DFT results

Formula  Symmetry  Functional  Theoretical band gap [eV]
Sr2CaMg3  P4/mmm, #123  HSE06  0.0